Calculated properties

Formula  Symmetry  Case  Functional  Remark  Result
α-quartz SiO2  P3221  Ge on Si's site next to interstitial Na, net spin 0 μB at charge +1 and 1 μB at charge 0, in a metastable form at charge 0  DFT (r2SCAN)  one charge is never the lowest (negative U); such values missed their lab check  relaxation energy in charge state +1, from the equilibrium geometry of charge state 0 2.44 eV; Huang–Rhys factor S for relaxation in charge state +1 from the geometry of charge state 0 82; effective vibrational quantum ħΩ at charge +1 along the generalized coordinate Q between charge states +1 and 0 27 meV; effective vibrational quantum ħΩ at charge 0 along the generalized coordinate Q between charge states +1 and 0 29 meV; PL FWHM (0 K, hole capture, initial charge 0) 0.70 eV
CHOH adsorbed on Ru(0001) precovered with 1.3 (Cp) per nm²  -  1.59 nm² cell  optB88-vdW//rev-vdW-DF2  the same calculation in rev-vdW-DF2 missed its lab check on clean surfaces; an adsorbed state may be short-lived; the clean surface's cell may differ in width  adsorption energy relative to that on the clean surface (positive = destabilized) 0.01 eV
Mg substituting for W at the (211) twin boundary in C11b WSi2  -  substituting on the most open W site, one solute atom per 0.85 nm²  DFT (r2SCAN)  not checked against measurements  E_seg vs. substitutional solute in bulk WSi₂ (E_seg < 0: segregation favored) -0.61 eV
clean GaAs(110)  -  reaction PH3(g) → PH2* + H* (dissociative adsorption; PH2 goes to the Ga atom and H to the Bi atom) at two bonded surface atoms (bare Ga and bare Bi), 1.35 nm² cell  r2SCAN+rVV10  -  transition-state interatomic distance of the P–Ga bond made in the reaction 2.56 Å; transition-state interatomic distance of the H–Bi bond made in the reaction 2.14 Å; d(P–H) at the TS (bond cleaved) 1.86 Å; lower bound on ν‡ (imaginary mode, absolute value) 768 cm^-1
isolated slab of 10 cation layers cleaved from bulk α-Ga₂O₃ (corundum, R3̄c) along the (101̄0) plane  -  hkl in the 5.0 × 5.0 × 13.4 Å cell setting, 7 H₂O/67 Å² adsorbed on each face  PBEsol on r2SCAN+rVV10 geometries  not checked against measurements  relative energy with respect to bulk β (C2/m) and isolated H₂O molecules at 0 K -97.8 meV per cation; energy of the parent crystal relative to bulk β (C2/m) 24.7 meV per cation
a single Sb adatom at an A step (with a square microfacet) of Hf(0001)  -  -  DFT-PBEsol  the same calculation in r2SCAN+rVV10 missed its lab check on barriers  upper-terrace surface diffusion activation energy, hop mechanism 0.062 eV; energy barrier for hops parallel to the step, at its lower edge 0.318 eV; hopping barrier for interlayer transport down the step, measured from the upper-edge site 0.817 eV; saddle-point energy for hopping down the step relative to the terrace-diffusion saddle point 0.863 eV; activation energy for step descent via the exchange mechanism, starting at the upper edge 0.238 eV; step-edge (Ehrlich–Schwoebel) barrier for interlayer exchange, descent saddle minus terrace saddle 0.285 eV
am-In₂O₃  -  O atom (bonded to 3 In; 3.33 Å from the defect) at interstitial H (charge -1; as H on metal; nearest metals In at 1.9 Å, In at 2.8 Å, In at 2.8 Å, In at 3.1 Å and In at 3.5 Å)  DFT (r2SCAN)  such values missed their lab check; a learned potential made the glass; usually not the lowest form at this charge  electric quadrupole coupling constant C_Q of the O-17 nucleus 4.25 MHz; EFG asymmetry parameter η 0.69
a free-standing (100) film of 6 cation layers cut from polar orthorhombic (Pca21) Hf0.5Zr0.5O2  -  polar axis c, Hf and Zr in alternate planes, with 1 × (O replaced by 2 Cl) on each face per 26 Å² cell  r2SCAN+rVV10  not checked against measurements; the k-mesh can miss a band edge  electron affinity E_vac − EC (bulk EC, surface with positive bound polarization charge) 3.81 eV; electron affinity E_vac − EC (bulk EC, surface with negative bound polarization charge) 4.36 eV
amorphous ternary oxide containing gallium and zinc in a mole ratio of 1 to 5  -  Zn atom (bonded to 4 O; 2.46 Å from the defect) at an O vacancy holding two H (charge +2; as one H on metal and a hydroxyl; the missing O was bonded to 1 Ga and 3 Zn; nearest metals Ga at 1.8 Å, Zn at 1.9 Å, Zn at 2.5 Å, Ga at 3.2 Å and Zn at 3.2 Å)  DFT (r2SCAN)  not checked against measurements; a learned potential made the glass; without the cell's charged background, about 0.2 eV higher per unit of positive charge; with the core hole its sign may differ  initial-state Zn 1s core-level shift (CLS) from the mean Zn binding energy in the defect-free film 0.43 eV; Zn 1s BE shift (initial state only, same atom, defective minus pristine) 0.66 eV
YAG (yttrium aluminium garnet)  Ia3̄d, no. 230  Cu substitutional on Y (CuY)  hybrid DFT (HSE06)  this method missed its lab check on levels  PL FWHM (300 K, hole capture, initial charge -2) 0.71 eV
diffusion of the interstitial N along the coincidence interface of tetragonal MoSi2(110) with Ti-terminated TiN(111)  -  4:9 supercell match, relative rotation 0.1°, with the strain (0.9% and 0.6%) applied to TiN  RPBE  the same calculation in r2SCAN missed its lab check; an idealized interface  Em along [1̄11] 1.77 eV; in-plane migration barrier perpendicular to [1̄11] 1.77 eV; excess migration barrier over bulk for the easiest direction 0.90 eV; migration barrier in the easiest direction minus the bulk's, plus the segregation energy -2.45 eV
wurtzite AlN  P63mc  Ni on Al's site, charge -2, 1 unpaired electron, no free-carrier scattering, averaged over directions  PBEsol (partly with r2SCAN force constants) + T-matrix and Boltzmann transport  the same calculation in r2SCAN missed its lab check on dopants that give free carriers; the defect's scattering is probably a little low; leaves out scattering by the defect's spin or reorientation; sensitive to a small gap between the defect's levels  κph (T = 300 K, n_def = 1 × 10¹⁷ cm⁻³) 311 W m⁻¹ K⁻¹; lattice thermal conductivity κL (300 K, 1e18 defects/cm³) 299 W m⁻¹ K⁻¹; lattice heat conductivity for 1 × 10¹⁹ defects per cubic centimeter at 300 K 241 W m⁻¹ K⁻¹; κph (T = 300 K, N_def = 1 × 10²⁰ cm⁻³) 114 W m⁻¹ K⁻¹; phonon thermal conductivity at 300 K and a defect density of 1 × 10²¹ cm⁻³ 37.0 W m⁻¹ K⁻¹